Calculations on a Zr atom (in C5H6OZr; bonded to O and 5 C, and to 3 O of the surface) of the adsorbed product of the step (O)2Zr(C5H5)(NMe2)* + H2O → (O)2Zr(C5H5)(OH)* + HNMe2 (earlier: ZrCp(NMe2)3 binds at O-H and loses NMe2 as HNMe2, then the grafted group loses NMe2 as HNMe2 to another O-H) on hydroxylated monoclinic ZrO2(-111), with 4.5 bridging OH per nm² (coverage 0.75 per nm²) with HSE06 ΔSCF on r²SCAN+rVV10 geometries (remark: not checked against measurements; the product may have lower forms; less sure for a transition metal in a compound) yield a core-level Zr 3d5/2 binding-energy shift (relative to Zr bonded to 3 N and 5 C in gaseous ZrCp(NMe2)3) of 0.41 eV.